Computed values

LDA run on Cu₂Sr₂SbAs (Imma, No. 74) (remark: doubtful: it includes the strain energy of another functional's geometry) finished: mixing energy relative to SrCuAs and SrCuSb in the P4/nmm structure = 8.772 meV per atom